Q: What does r2SCAN+rVV10 give for a-(HfO2)0.74(SrO)0.26 (remark: a learned potential made the glass; this method failed its lab check; its conductivities tend to be low)?
A: The Allen-Feldman thermal conductivity (100 K) is 0.392 W/(m K), the Allen-Feldman thermal conductivity (150 K) is 0.523 W/(m K), the Allen-Feldman thermal conductivity (200 K) is 0.618 W/(m K), the Allen-Feldman thermal conductivity (250 K) is 0.686 W/(m K), the Allen-Feldman thermal conductivity (400 K) is 0.793 W/(m K) and the Allen-Feldman thermal conductivity (500 K) is 0.826 W/(m K).

Task: estimate the r2SCAN+rVV10 result for a-(ZnO)0.784(SnO2)0.186(Ga2O3)0.031 (remark: a learned potential made the glass; this method failed its lab check; its conductivities tend to be low).
Answer: Allen-Feldman thermal conductivity (600 K) 0.873 W/(m K)

Q: What does r2SCAN+rVV10 give for a-Al2O3–Sc2O3 (92 mol% Al2O3, 8 mol% Sc2O3) (remark: a learned potential made the glass; this method failed its lab check; its conductivities tend to be low)?
A: The Allen-Feldman thermal conductivity (100 K) is 0.570 W/(m K), the Allen-Feldman thermal conductivity (150 K) is 0.910 W/(m K), the Allen-Feldman thermal conductivity (200 K) is 1.17 W/(m K), the Allen-Feldman thermal conductivity (250 K) is 1.37 W/(m K), the Allen-Feldman thermal conductivity (400 K) is 1.69 W/(m K) and the Allen-Feldman thermal conductivity (500 K) is 1.80 W/(m K).

Q: What does r2SCAN+rVV10 give for a-(SiO2)0.648(ZnO)0.253(Y2O3)0.06(Na2O)0.038 (remark: a learned potential made the glass; this method failed its lab check; its conductivities tend to be low)?
A: The Allen-Feldman thermal conductivity (600 K) is 0.793 W/(m K).

Task: estimate the r2SCAN+rVV10 result for amorphous Si57H43 at 1.873 g/cm³ (remark: a learned potential made the glass; this method failed its lab check; its conductivities tend to be low).
Answer: Allen-Feldman thermal conductivity (100 K) 0.289 W/(m K), Allen-Feldman thermal conductivity (150 K) 0.362 W/(m K), Allen-Feldman thermal conductivity (200 K) 0.409 W/(m K), Allen-Feldman thermal conductivity (250 K) 0.441 W/(m K), Allen-Feldman thermal conductivity (400 K) 0.490 W/(m K) and Allen-Feldman thermal conductivity (500 K) 0.505 W/(m K)

Task: estimate the r2SCAN+rVV10 result for amorphous Si2N2O (remark: a learned potential made the glass; this method failed its lab check; its conductivities tend to be low).
Answer: Allen-Feldman thermal conductivity (600 K) 1.60 W/(m K)

Task: estimate the r2SCAN+rVV10 result for a-SnO2–In2O3 (75.8 mol% SnO2, 24.2 mol% In2O3) (remark: a learned potential made the glass; this method failed its lab check; its conductivities tend to be low).
Answer: Allen-Feldman thermal conductivity (600 K) 0.922 W/(m K)

Task: estimate the r2SCAN+rVV10 result for amorphous Hf76Al16Ti8 oxide (remark: a learned potential made the glass; this method failed its lab check; its conductivities tend to be low).
Answer: Allen-Feldman thermal conductivity (600 K) 1.01 W/(m K)

Task: estimate the r2SCAN+rVV10 result for a-Si64B18H13C5 (ρ = 2.414 g/cm³) (remark: a learned potential made the glass; this method failed its lab check; its conductivities tend to be low).
Answer: Allen-Feldman thermal conductivity (100 K) 0.416 W/(m K), Allen-Feldman thermal conductivity (150 K) 0.554 W/(m K), Allen-Feldman thermal conductivity (200 K) 0.636 W/(m K), Allen-Feldman thermal conductivity (250 K) 0.686 W/(m K), Allen-Feldman thermal conductivity (400 K) 0.753 W/(m K) and Allen-Feldman thermal conductivity (500 K) 0.771 W/(m K)

Q: What does r2SCAN+rVV10 give for amorphous Si75Zr25 oxynitride with 56% N (remark: a learned potential made the glass; this method failed its lab check; its conductivities tend to be low)?
A: The Allen-Feldman thermal conductivity (600 K) is 1.15 W/(m K).

Task: estimate the r2SCAN+rVV10 result for a-(HfO2)0.75(MgO)0.25 (remark: a learned potential made the glass; this method failed its lab check; its conductivities tend to be low).
Answer: Allen-Feldman thermal conductivity (600 K) 0.987 W/(m K)

Task: estimate the r2SCAN+rVV10 result for amorphous Zr51Hf29Lu12Ti8 oxide (remark: a learned potential made the glass; this method failed its lab check; its conductivities tend to be low).
Answer: Allen-Feldman thermal conductivity (100 K) 0.431 W/(m K), Allen-Feldman thermal conductivity (150 K) 0.612 W/(m K), Allen-Feldman thermal conductivity (200 K) 0.745 W/(m K), Allen-Feldman thermal conductivity (250 K) 0.840 W/(m K), Allen-Feldman thermal conductivity (400 K) 0.990 W/(m K) and Allen-Feldman thermal conductivity (500 K) 1.04 W/(m K)

Task: estimate the r2SCAN+rVV10 result for a-(In2O3)0.55(WO3)0.248(ZnO)0.202 (remark: a learned potential made the glass; this method failed its lab check; its conductivities tend to be low).
Answer: Allen-Feldman thermal conductivity (100 K) 0.416 W/(m K), Allen-Feldman thermal conductivity (150 K) 0.537 W/(m K), Allen-Feldman thermal conductivity (200 K) 0.620 W/(m K), Allen-Feldman thermal conductivity (250 K) 0.677 W/(m K), Allen-Feldman thermal conductivity (400 K) 0.764 W/(m K) and Allen-Feldman thermal conductivity (500 K) 0.791 W/(m K)

Q: What does r2SCAN+rVV10 give for amorphous Al oxynitride with 50% N (remark: a learned potential made the glass; this method failed its lab check; its conductivities tend to be low)?
A: The Allen-Feldman thermal conductivity (100 K) is 0.582 W/(m K), the Allen-Feldman thermal conductivity (150 K) is 0.954 W/(m K), the Allen-Feldman thermal conductivity (200 K) is 1.24 W/(m K), the Allen-Feldman thermal conductivity (250 K) is 1.45 W/(m K), the Allen-Feldman thermal conductivity (400 K) is 1.80 W/(m K) and the Allen-Feldman thermal conductivity (500 K) is 1.91 W/(m K).

Task: estimate the r2SCAN+rVV10 result for a-In12Ge31Si13Se44 (at.%) (remark: a learned potential made the glass; this method failed its lab check; its conductivities tend to be low).
Answer: Allen-Feldman thermal conductivity (100 K) 0.181 W/(m K), Allen-Feldman thermal conductivity (150 K) 0.195 W/(m K), Allen-Feldman thermal conductivity (200 K) 0.201 W/(m K), Allen-Feldman thermal conductivity (250 K) 0.204 W/(m K), Allen-Feldman thermal conductivity (400 K) 0.207 W/(m K) and Allen-Feldman thermal conductivity (500 K) 0.208 W/(m K)

Q: What does r2SCAN+rVV10 give for a-Sb49Te29Se22 (at.%) (remark: a learned potential made the glass; this method failed its lab check; its conductivities tend to be low)?
A: The Allen-Feldman thermal conductivity (100 K) is 0.157 W/(m K), the Allen-Feldman thermal conductivity (150 K) is 0.165 W/(m K), the Allen-Feldman thermal conductivity (200 K) is 0.167 W/(m K), the Allen-Feldman thermal conductivity (250 K) is 0.169 W/(m K), the Allen-Feldman thermal conductivity (400 K) is 0.170 W/(m K) and the Allen-Feldman thermal conductivity (500 K) is 0.171 W/(m K).

Task: estimate the r2SCAN+rVV10 result for a-Sb57Te28Se15 (at.%) (remark: a learned potential made the glass; this method failed its lab check; its conductivities tend to be low).
Answer: Allen-Feldman thermal conductivity (600 K) 0.165 W/(m K)

Q: What does r2SCAN+rVV10 give for a-(BaO)0.34(ZrO2)0.08(TeO2)0.58 (remark: a learned potential made the glass; this method failed its lab check; its conductivities tend to be low)?
A: The Allen-Feldman thermal conductivity (100 K) is 0.267 W/(m K), the Allen-Feldman thermal conductivity (150 K) is 0.319 W/(m K), the Allen-Feldman thermal conductivity (200 K) is 0.353 W/(m K), the Allen-Feldman thermal conductivity (250 K) is 0.377 W/(m K), the Allen-Feldman thermal conductivity (400 K) is 0.416 W/(m K) and the Allen-Feldman thermal conductivity (500 K) is 0.428 W/(m K).

Task: estimate the r2SCAN+rVV10 result for a-Ge30As39Te31 (at.%) (remark: a learned potential made the glass; this method failed its lab check; its conductivities tend to be low).
Answer: Allen-Feldman thermal conductivity (600 K) 0.157 W/(m K)

Task: estimate the r2SCAN+rVV10 result for a-(ZnO)0.78(SiO2)0.22 (remark: a learned potential made the glass; this method failed its lab check; its conductivities tend to be low).
Answer: Allen-Feldman thermal conductivity (600 K) 0.768 W/(m K)

Q: What does r2SCAN+rVV10 give for a-Al0.77Si0.23O0.65N0.65 (remark: a learned potential made the glass; this method failed its lab check; its conductivities tend to be low)?
A: The Allen-Feldman thermal conductivity (100 K) is 0.538 W/(m K), the Allen-Feldman thermal conductivity (150 K) is 0.871 W/(m K), the Allen-Feldman thermal conductivity (200 K) is 1.13 W/(m K), the Allen-Feldman thermal conductivity (250 K) is 1.32 W/(m K), the Allen-Feldman thermal conductivity (400 K) is 1.64 W/(m K) and the Allen-Feldman thermal conductivity (500 K) is 1.75 W/(m K).

Task: estimate the r2SCAN+rVV10 result for a-(SiO2)0.734(Al2O3)0.266 (remark: a learned potential made the glass; this method failed its lab check; its conductivities tend to be low).
Answer: Allen-Feldman thermal conductivity (600 K) 1.14 W/(m K)

Task: estimate the r2SCAN+rVV10 result for a-Ge44Si26Se30 (at.%) (remark: a learned potential made the glass; this method failed its lab check; its conductivities tend to be low).
Answer: Allen-Feldman thermal conductivity (100 K) 0.215 W/(m K), Allen-Feldman thermal conductivity (150 K) 0.238 W/(m K), Allen-Feldman thermal conductivity (200 K) 0.248 W/(m K), Allen-Feldman thermal conductivity (250 K) 0.253 W/(m K), Allen-Feldman thermal conductivity (400 K) 0.259 W/(m K) and Allen-Feldman thermal conductivity (500 K) 0.261 W/(m K)

Task: estimate the r2SCAN+rVV10 result for a-Ag15Sb21Te56Se8 (at.%) (remark: a learned potential made the glass; this method failed its lab check; its conductivities tend to be low).
Answer: Allen-Feldman thermal conductivity (100 K) 0.163 W/(m K), Allen-Feldman thermal conductivity (150 K) 0.170 W/(m K), Allen-Feldman thermal conductivity (200 K) 0.172 W/(m K), Allen-Feldman thermal conductivity (250 K) 0.173 W/(m K), Allen-Feldman thermal conductivity (400 K) 0.175 W/(m K) and Allen-Feldman thermal conductivity (500 K) 0.175 W/(m K)